Sr2Ga3Al (P-6m2), Sn at the Ga position (Sn_Ga) (site 2 of 3), 1/12 substitution | r²SCAN | density of states N(E) averaged over approximately EF ± 0.4 eV 0.380 states/eV per atom
Ag3Cu2Al2 (R3m), Rh substituting for Cu (next to 6 Ag and 6 Cu), 1 in 8 | r²SCAN | density of states N(E) averaged over approximately EF ± 0.4 eV 0.304 states/eV per atom
NbCrN (P4/nmm), neutral B interstitial, 24-atom cell | BLYP | density of states N(E) averaged over approximately EF ± 0.4 eV 0.409 states/eV per atom
Sr3Ag9Zn2 (Immm) | LDA | density of states N(E) averaged over approximately EF ± 0.4 eV 0.381 states/eV per atom
Hf2GaC (R3m) | optB88-vdW | density of states N(E) averaged over approximately EF ± 0.4 eV 0.335 states/eV per atom
Ti4Co7Ge6 (Im-3m) | HSE | density of states N(E) averaged over approximately EF ± 0.4 eV 0.612 states/eV per atom
ZrTi2SnSe8 (C2/m) | HSE12s | density of states N(E) averaged over approximately EF ± 0.4 eV 0.115 states/eV per atom
Sc3NiCu2 (Cmmm), neutral antisite Sc on the Ni sublattice (Sc_Ni), supercell of 24 atoms | r²SCAN | density of states N(E) averaged over approximately EF ± 0.4 eV 0.732 states/eV per atom
TiCo2Al3 (P4/mmm), Zn at the Al position (Zn_Al) (8-fold site), 1/12 substitution | vdW-DF3-opt2 | density of states N(E) averaged over approximately EF ± 0.4 eV 0.615 states/eV per atom
Zr2Si (I4/mcm), W at the Zr position (W_Zr), 1/16 substitution | MGGAC | density of states N(E) averaged over approximately EF ± 0.4 eV 0.435 states/eV per atom
HfNiCuIn (F-43m) | GGA-PBEsol | density of states N(E) averaged over approximately EF ± 0.4 eV 0.430 states/eV per atom
MnB (I41/amd) | r²SCAN+rVV10 | density of states N(E) averaged over approximately EF ± 0.4 eV 0.336 states/eV per atom | spin polarisation near the Fermi level -0.36 % | maximum local spin moment 2.335 Bohr magnetons
HfTiP (P31m), neutral Ti vacancy (V_Ti), supercell of 27 atoms | SCAN | density of states N(E) averaged over approximately EF ± 0.4 eV 0.533 states/eV per atom
MnPt4CoNi3 (Imm2) | r²SCAN | density of states N(E) averaged over approximately EF ± 0.4 eV 0.870 states/eV per atom | spin polarisation near the Fermi level -38.85 % | maximum local spin moment 3.811 Bohr magnetons | mixing energy relative to MnPt4Ni4 and MnPt4Co4 in the I4/mmm structure -2.913 meV/atom
La2PdCu3As4 (C222), Li at the Cu position (Li_Cu) (4-fold site), 1/9 substitution | HSE | density of states N(E) averaged over approximately EF ± 0.4 eV 0.176 states/eV per atom
Pd15PtGe8Si8 (I4mm) | optB88-vdW | density of states N(E) averaged over approximately EF ± 0.4 eV 0.268 states/eV per atom
Y4ZnSe3 (I4/mmm), S at the Se position (S_Se) (site 1 of 2), 1/12 substitution | GGA-PBEsol | density of states N(E) averaged over approximately EF ± 0.4 eV 0.486 states/eV per atom
NbWS4 (R3m), neutral antisite W on the Nb sublattice (W_Nb) (site 2 of 2), supercell of 36 atoms | r²SCAN+D3(BJ) | density of states N(E) averaged over approximately EF ± 0.4 eV 0.324 states/eV per atom
La2Ir3Ga (R-3m), Pd at the Ir position (Pd_Ir), 1/12 substitution | GGA-PBEsol | density of states N(E) averaged over approximately EF ± 0.4 eV 0.551 states/eV per atom
Pt4Pd5In4 (P-1), Al at the In position (Al_In), 1/8 substitution | HSE | density of states N(E) averaged over approximately EF ± 0.4 eV 0.317 states/eV per atom
SrIrGe2 (C2/c), Na substituting for Sr, 1 in 8 | r²SCAN | density of states N(E) averaged over approximately EF ± 0.4 eV 0.438 states/eV per atom
ZrTiN2 (P4mm), Sn at the Ti position (Sn_Ti) (site 2 of 4), x_Sn = 12.5% | GGA-PBEsol | density of states N(E) averaged over approximately EF ± 0.4 eV 0.415 states/eV per atom
Ni5Ge2 (Cccm) | vdW-DF2 | density of states N(E) averaged over approximately EF ± 0.4 eV 0.698 states/eV per atom
Ti5NbC3N3 (P3m1), neutral antisite Ti on the Nb sublattice (Ti_Nb), supercell of 48 atoms | HSE | density of states N(E) averaged over approximately EF ± 0.4 eV 0.275 states/eV per atom